Simulation summary

We ran WC on CdS (P63mc) and found that its theoretical band gap is 1.03 eV. In the lab, CdS (phase not stated) shows a band gap of 2.42 eV (direct, bulk).
We ran DFT-PBE on Co3 Ni20 P6 (Fm-3m) and found that its largest spin moment on one atom is 2.060 μB.
When Nb1 S2 Se2 W1 (P-6m2) is calculated with PBE+D3(BJ), the volume is 19.2 Å³/atom.
When Bi1 O2 Y2 (I4/mmm) is calculated with DFT-PBEsol, the lattice constant a is 3.837 Å, the lattice constant c is 13.35 Å, the density is 7.078 g/cm³, the mean distance to the nearest neighbour is 2.471 Å, the shortest distance from Y to its first shell of neighbours is 2.209 Å and the longest distance from Y to its first shell of neighbours is 2.209 Å. In the lab, Bi1 O2 Y2 (I4/mmm) shows a = 3.873, c = 13.186 Å (ThCr2Si2 type, polycrystal, reduced with Y, 75 mol% purity, powder XRD Rietveld).
We ran DFT-PBEsol on Al1 Ga1 N1 P1 (P3m1) (ε_[11-20] = -3%, uniaxial) (remark: without LO-TO splitting) and found that its highest zone-center phonon is 662 cm-1.
We ran SCAN on B1 In1 Sb2 (R3m) (remark: doubtful: it includes the strain energy of another functional's geometry) and found that its formation energy is 0.40 eV/atom.
We ran SevenNet-l3i5 (machine-learned potential) on Ag1 W1 (Cmme) (remark: doubtful: it relaxed to a cell whose proportions differ from the given one's by over 8%) and found that its formation energy is 0.29 eV/atom.
We ran DFT-PBE on Be1 C1 Ge1 Te1 (I212121) (remark: doubtful: it includes the strain energy of another functional's geometry) and found that its formation energy is 0.43 eV/atom.
When NiSi2 (Fm-3m) (-0.75% biaxial strain in the (001) plane) is calculated with DFT-PBE, the density is 4.743 g/cm³, the mean distance to the nearest neighbour is 2.355 Å, the shortest distance from Si to its first shell of neighbours is 2.355 Å, the longest distance from Si to its first shell of neighbours is 2.355 Å and the strain normal to the (001) plane is 1.168 %. As measured, unstrained NiSi2 (Fm-3m) has a density of 4.83 g/cm³.
When Sc3In2N5 (R-3m) is calculated with PET-OMat-S+D3(BJ) (machine-learned potential), the bulk modulus is 187 GPa.
We ran GW (G0W0@PBE) on 2H-SnS2 (P-3m1) (remark: doubtful: the k-points may have missed a band edge, or a crossing of bands) and found that its theoretical band gap is 1.99 eV. In the lab, SnS2 (P-3m1) shows a band gap of 2.2 eV (2H, indirect).
When Fe2 Ni3 Pt3 (P-4m2) (-3% (001) biaxial strain, out-of-plane dimension fixed) is calculated with DFT-PBEsol, the magnetic moment is 1.13 μB/atom.